Crystal, Case, Functional, Remark, Average length of the stretching bonds [angstrom], Bond-projected interatomic force constant in Cartesian coordinates [eV/Å²], Relative weight of the specified vibration in the band [%]
alpha-cristobalite SiO2 (101) surface carrying 4.9 × 10¹⁴ single silanols/cm², "band of the Si-O stretch of OH bonded to Si (mixed with the bend of OH bonded to Si; motion of the slab's own bonds; the lower in wavenumber of 2 such; one mode per cell) at the reacting site after the step Zr-O-H* + HfCl4 → Zr-O-HfCl3* + HCl (earlier: ZrCl4 binds at O-H and loses Cl as HCl, then H2O replaces the grafted group's Cl with OH, releasing HCl (three times)), A_cell = 1.6 nm²", r²SCAN+rVV10, the product may have lower forms, 1.627, 26.4, 45